| compound | symmetry | system | theory | result |
|---|---|---|---|---|
| RbPuBr₆ | C2/m, #12 | - | r2SCAN+rVV10 | energy above hull 80 meV/atom; cohesive energy 3.12 eV/atom; density 4.76 g/cm³; formation energy with spin-orbit coupling -1.486 eV/atom |
| Sc₆CrGa₂ | P-62m, #189 | - | r²SCAN | absorption of a small sphere in water (400 to 700 nm) 18 μm²/μm³; absorption of a small sphere in water (700 to 1350 nm) 6.1 μm²/μm³ |
| MgRuGa₂ | P2₁/c, #14 | - | r²SCAN | mean Bader charge (Mg) 1.58 e; mean Bader charge (Ru) -1.49 e; mean Bader charge (Ga) -0.04 e |
| ordered Hf₀.₅Zr₀.₅Zn₂ | Immm, #71 | - | r²SCAN | shear modulus 78.1 GPa; Young's modulus 192 GPa; Poisson ratio 0.23; density 8.78 g/cm³; hydrostatic bulk modulus 118 GPa; universal anisotropy index 0.24 |
| ordered AuInSe₁.₅S₀.₅ | C2, #5 | - | HSE | calculated band gap 2.04 eV |
| Ba₁₂Au₆Sb | Im-3, #204 | 121Sb Mössbauer spectroscopy | r²SCAN | isomer shift against InSb (Sb) 0.71 mm/s; quadrupole coupling (Sb) 0.00 mm/s |
| Sr₂YBiO₆ | Pn-3, #201 | - | r²SCAN | gap slope with pressure 55.2 meV/GPa; calculated gap slope with log volume -7.31 eV; calculated least direct gap slope with log volume -7.31 eV; hydrostatic bulk modulus 132 GPa |
| Li₃VS₄ | P-43m, #215 | - | r2SCAN+rVV10 | electron density of states mass 3.7 m_e; effective density of conduction states at 300 K 1.8e+20 per cm³; distance to the next conduction band 0.00 eV; hole mass 1.9 m_e; hole density of states mass 4.5 m_e; effective density of valence states at 300 K 2.4e+20 per cm³ |
| C₂₄H₂₈O₁₁S₂ | C2, #5 | - | r2SCAN+rVV10 | mean Bader charge (C) 0.22 e; mean Bader charge (H) 0.07 e; mean Bader charge (O) -1.26 e; mean Bader charge (S) 3.27 e |
| NbNi₂B₂ | Cmc2₁, #36 | - | r²SCAN | bulk modulus 280 GPa |
| Cs₂NbI₄F₂ | I4/mmm, #139 | - | r2SCAN+rVV10 | mean Bader charge (Cs) 0.83 e; mean Bader charge (Nb) 2.12 e; mean Bader charge (I) -0.60 e; mean Bader charge (F) -0.69 e |
| Na3AlTe3 | P21/c | - | r2SCAN+rVV10 | calculated least direct gap with spin-orbit coupling 2.55 eV |